Simulation summary

With harmonic transition-state theory on rev-vdW-DF2, we obtain for the reaction NiCl2* → NiCl* + Cl* on Ni/Si-terminated NiSi(111) precovered with 5.2 I per nm² (1.16 nm² cell) (remark: this method missed its lab check on clean surfaces' barriers; the barrier may be too high, as the path starts above the reactants' lowest state; the saddle has no imaginary mode on a rigid slab; the layer rearranges into a higher form than its reference, and a lower one may exist; any barrier to entering the layer is left out; the saddle is mainly another motion than the bond's breaking) a log10 γ (reaction probability per gas-phase collision with the surface, no blocking by the layer, 300 °C) of 0.0.
Calculations on CdSe (F-43m) (in tension along [100], other stresses relaxed) with RPBE yield a true stress at 1% tensile strain of 0.25 GPa, a true stress at 2.5% tensile strain of 0.65 GPa, a true stress at 5% tensile strain of 1.39 GPa, a true stress at 7.5% tensile strain of 2.20 GPa, a true stress at 10% tensile strain of 3.07 GPa and a true stress at 12.5% tensile strain of 4.01 GPa.
With r2SCAN on HSE06 geometries, we obtain for a Be_C center in 4H-SiC (4H polytype, charge +1, spin 3/2, on the quasi-cubic site of C, about C3v symmetry, nucleus: C with 4 Si at 1.87 to 1.89 Å, 3.12 Å from the atom with the most spin, mean of 6 alike) (remark: this charge is never the stable one; in a test radical the isotropic part was over 25% off the all-electron value) an isotropic ¹³C hyperfine coupling constant of 7.59 MHz and a b(¹³C) (where A∥ = a + 2b) of 2.53 MHz.
Calculations on rhombohedral (R3m) InGaZnO4 in which 4% of the Ga is replaced by W ([W] = 4.9×10²⁰ cm⁻³) (Ga and Zn in different layers, q = 0 dopant with periodic images, r2SCAN lattice of the undoped host, site point group 3m, no SOC) with TASK on r2SCAN geometries (remark: the same calculation in HSE06 missed its lab check; another form is close in energy, and other methods may prefer it) yield a calculated change in Eg on adding as many electrons to the undoped host in jellium of -0.011 eV, a blue shift of the absorption edge of the undoped host at the same electron concentration in jellium of 0.714 eV, an optical mass m_opt with the donors replaced by host atoms and jellium at the same free-electron count of 0.367 m_0 and an unscreened plasma energy Ep of the undoped host with an equal conduction-electron density on a uniform positive background of 1.36 eV.
Calculations on the Y_Zr-H_i associate in ordered Hf0.5Zr0.5O2 (#7) (total spin moment of 1 μB in the +1 charge state and 0 μB in the 0 charge state, with a metastable structure in the 0 charge state) with r2SCAN + one-dimensional multiphonon theory with HSE06 coupling (remark: the same atoms are lower as another defect; one charge would lose its carrier to a band; the host also self-traps holes; from an extrapolated curve; such values missed their lab check badly, and real capture can be far faster) yield a hole capture cross section by direct multiphonon emission at 300 K for the defect in charge state 0 of 2.4e-18 cm².
With PBE0-D3(BJ)//ωB97X-D3(BJ), we obtain for the gas-phase dissociative electron attachment e⁻ + VEt3(OH) → VEt2(OH) + C2H5⁻ (remark: not checked against measurements) a 0 K thermochemical limit for the reaction of 2.33 eV.
With ωB97X-D3(BJ), we obtain for the BCl3···CH3CH2OH precursor complex on the gas-phase protolysis pathway to BCl2OCH2CH3 + HCl (2S+1 = 1) a hydrogen–chlorine distance for the bond that the reaction forms of 2.59 Å and a H-Cl Mayer bond order (bond formed by the reaction) of 0.02.
Calculations on interstitial F near the interface of amorphous HfO2 on amorphous In3GaZn2O8 (0.6 Å into the amorphous HfO2 from interface 2, bonded to 1 Hf at charge +1, bonded to 2 Hf at charge -1, Fermi level at the VBM of amorphous In3GaZn2O8, against F2 molecules) with HSE06 (remark: one site in one model; includes a wider rearrangement of the stack; not converged with the cell's size; not checked against measurements) yield a defect formation energy in charge state 0 of -0.84 eV and a defect formation energy in charge state -1 of 0.21 eV.